Computed values

crystal & space group & system & method & bulk modulus [GPa] \\
\hline
ordered Ti3Te0.5S0.5 & C2/m & SL with (m, n) = (2, 2) & PET-OMAD-S (machine-learned potential) & 126 \\